1. methyl-terminated amorphous SiO2 with residual OH (2.8 Si-CH3 and 1.4 OH per nm²), a model of SiOCH, tricarbonyl(trimethylenemethane)ruthenium adsorbed on a full inhibitor layer of butyl(dimethylamino)dimethylsilane (bound by SiMe2(nBu)(NMe2) + H* → SiC6H15* + C2H7N; 0.7 per nm²), cell footprint 1.45 nm²: transition-state theory on HSE06-D3(BJ)//r²SCAN+rVV10 (remark: not checked against measurements; one patch of a glass that a learned potential made; the slab may have a lower form; with estimated vibrations) activation energy for molecular desorption from the Arrhenius equation at 250 °C 0.56 eV, log10 of the molecular desorption rate constant in s⁻¹ at 150 °C 10.9, log10 of the molecular desorption rate constant in s⁻¹ at 250 °C 12.2, log10 of the molecular desorption rate constant in s⁻¹ at 350 °C 13.0